Simulation summary

| Formula | Symmetry | Method | Result |
|---|---|---|---|
| Rb3Co2NiF9 | R-3m | PBE+U | total magnetic moment per atom 0.53 μB/atom |
| ordered Ba0.5Sr0.5HfPt2Bi2 | R3m | PET-OMat-S (machine-learned potential) | formation energy -0.70 eV/atom |